Calculations on C₈H₈Cu₃I₃N₆S (space group P1̄, #2) with HSE06 yield a calculated band gap of 3.3 eV.
Calculations on AuBaInPd (space group R3m, #160) with r2SCAN yield a bulk modulus B0 of 54 GPa.
With r2SCAN, we obtain for Ag₂Cu₅Pd₂ (space group C2/m, #12) a per-atom electron population of the occupied Pd(4d) states of 9.5, a palladium 4d band centre (filled states only, Fermi level at zero) of -2.71 eV, a per-atom electron population of the occupied Cu(3d) states of 9.8, a copper 3d band centre (filled states only, Fermi level at zero) of -2.55 eV, a per-atom electron population of the occupied Ag(4d) states of 9.8 and a silver 4d band centre (filled states only, Fermi level at zero) of -5.03 eV.
Calculations on GaIr₄Mn₃ (space group Pmmm, #47) with r2SCAN yield a Mn 3d projected DOS at the Fermi level (states/eV per Mn atom) of 0.42, an Ir 5d projected DOS at the Fermi level (states/eV per Ir atom) of 0.56, a Ga 4s projected DOS at the Fermi level (states/eV per Ga atom) of 0.016 and a Ga 4p projected DOS at the Fermi level (states/eV per Ga atom) of 0.047.
With r2SCAN, we obtain for Sc3Zr2 (space group C2/m) a 44 component of the elastic stiffness tensor in Voigt notation of 31.3 GPa, a 55 component of the elastic stiffness tensor in Voigt notation of 35.6 GPa, a 66 component of the elastic stiffness tensor in Voigt notation of 35.9 GPa, a 15 component of the elastic stiffness tensor in Voigt notation of -2.0 GPa, a 25 component of the elastic stiffness tensor in Voigt notation of -4.1 GPa and a 35 component of the elastic stiffness tensor in Voigt notation of 0.3 GPa.
Calculations on YNb4N6 (space group Cmcm) with r2SCAN yield an average volume per atom of 11 Å³/atom.
Calculations on FeRhSnTi (space group F4̄3m, #216) with r2SCAN yield an average volume per atom of 15 Å³/atom.
With r²SCAN+rVV10, we obtain for AsPtTe₄ (space group C2/m, #12) a shear modulus of 20.6 GPa, a tensile modulus of 55.1 GPa, a negative ratio of transverse to axial strain of 0.34, a ρ of 8.25 g/cm³, a K of 52.3 GPa and a universal elastic anisotropy (AU) of 3.4.
With r2SCAN, we obtain for Y3Pt2Sn3 (space group Cmcm) a bulk modulus B0 of 100 GPa.
Calculations on Co₃GaZr₃ (space group Cmcm, #63) with r2SCAN yield a per-atom electron population of the occupied Zr(4d) states of 3.1, a zirconium 4d band centre (filled states only, Fermi level at zero) of -2.26 eV, a per-atom electron population of the occupied Co(3d) states of 7.9, a cobalt 3d band centre (filled states only, Fermi level at zero) of -1.91 eV, a per-atom electron population of the occupied Ga(4s) states of 1.2 and a gallium 4s band centre (filled states only, Fermi level at zero) of -7.38 eV.
Calculations on Cu₂Se₂Tl (space group I4/mmm, #139) with r2SCAN yield a main component Vzz of the EFG tensor at Cu of 1.85 ×10²¹ V/m², an EFG asymmetry parameter η at the Cu site of 0.00, a modulus of the copper nuclear quadrupole coupling e²Qq/h of 9.82 MHz, a highest NQR transition frequency for Cu of 4.91 MHz, a main component Vzz of the EFG tensor at Se of -5.16 ×10²¹ V/m² and an EFG asymmetry parameter η at the Se site of 0.00.
With r2SCAN, we obtain for the 193Ir Mössbauer effect in Fe₅IrNi₂ (space group I4/mmm, #139) an Ir Mössbauer shift δ (w.r.t. Ir metal) of 1.09 mm/s.